Computed values

An O atom (neighbours Ga at 1.88 Å (which has 5 O), Zn at 1.92 Å (4 O), Zn at 1.95 Å (4 O); 3.46 Å from the defect) at an O vacancy (charge +1; the missing O was bonded to 1 Ga and 2 Zn; nearest metals Zn at 1.8 Å, Zn at 2.6 Å, Ga at 3.5 Å, Zn at 3.6 Å and Zn at 3.6 Å) in a-InGaZnO₄ was studied in r²SCAN (remark: a learned potential made the glass; it may ionize in a larger cell; this form is never the stable one in HSE06), where its net s spin on the atom (in its PAW sphere) equals 0.008 electrons and its net p spin on the atom (in its PAW sphere) equals 0.070 electrons.